Calculated properties

Se3 Sn1 Ta12 (#99) by r2SCAN+rVV10 → calculated E$_g$ 0.00 eV
CeAl2N3 (Cmc21) by DFT-r2SCAN → volumetric mass density 5.03 g/cm^3, decomposition energy ΔE$_d$ (compound minus competing phases) 102 meV atom⁻¹, cohesive energy E$_c$ 5.81 eV atom⁻¹
Sr6Zn3In2Sn2Se16 (I213) by r2SCAN+rVV10 → mean atomic volume 27.8 Å^3/atom
Ge1 N4 Si1 W1 (#160) by evGW0 from r2SCAN → smallest direct gap from eigenvalue self-consistent GW0 3.11 eV
(101)-oriented Ac1 Cl1 O4 W1 surface (#14) by DFT-r2SCAN (remark: perhaps lowered by a distortion) → surface energy γ 0.54 J/m^2
Nb1 Ni3 Si1 Zr1 (#160) by DFT-r2SCAN → bulk modulus 194 GPa
Mg1 O8 Ru1 S2 (#12) by DFT-HSE06 → calculated E$_g$ 3.47 eV
Mo1 Na1 S1 Se1 (#2) by DFT-r2SCAN → volumetric mass density 5.10 g/cm^3, decomposition energy ΔE$_d$ (compound minus competing phases) 32 meV atom⁻¹, cohesive energy E$_c$ 4.02 eV atom⁻¹
(100)-oriented Ag1 Li2 Sb1 surface (#216) by r2SCAN+rVV10 → surface energy γ 0.84 J/m^2
Cd15 Hg8 S16 Se8 Sn1 (#1) by r2SCAN+rVV10 → enthalpy of formation -0.55 eV atom⁻¹
Al2 As5 Cu1 Si1 Sn1 (#8) by DFT-r2SCAN → net magnetic moment μ 0.00 μB/atom
(111)-oriented Cu3Au-type TiPt$_3$ surface by DFT-r2SCAN (remark: on (111), with the saddle 0.58 eV below the gas) → r²SCAN barrier height E$_b$ for dissociative chemisorption of gaseous H$_2$S 0.00 eV
Co8 O24 Y7 (#8) by DFT-r2SCAN → mean atomic volume 10.5 Å^3/atom
Al1 Ga1 In2 N4 (#160) by DFT-HSE06 → calculated E$_g$ 1.42 eV
(211)-oriented Ho2 Pt1 surface (#140) by DFT-r2SCAN → surface energy γ 1.08 J/m^2
(110)-oriented trirutile-type MgTa$_2$O$_6$ surface by DFT-r2SCAN → r²SCAN adsorption energy E$_{ads}$ of molecularly adsorbed CH$_4$ -0.30 eV
Br2 F2 Pt1 (#14) by rev-vdW-DF2 → enthalpy of formation -0.81 eV atom⁻¹
Ag1 Se2 Ta4 (#139) by DFT-r2SCAN → bulk modulus 110 GPa
Mo12 O47 Se1 Ti1 Zr5 (#8) by r2SCAN+rVV10 → mean atomic volume 15.5 Å^3/atom
NbRh2Zn (Fm-3m) by DFT-r2SCAN → net magnetic moment μ 0.00 μB/atom
Ni2Ir3Pt3 (P4/nmm) by DFT-r2SCAN → bulk modulus 282 GPa
Hf3 In1 Ni4 Sn3 Ta1 (#115) by DFT-HSE06 → calculated smallest direct gap 0.44 eV, calculated SOC-corrected band gap 0.34 eV
Bi1 Cl1 S13 Ti6 (#146) by HSE06+D3 → net magnetic moment μ 0.00 μB/atom
δ-TaNi$_3$ by DFT-r2SCAN → enthalpy of formation -0.34 eV atom⁻¹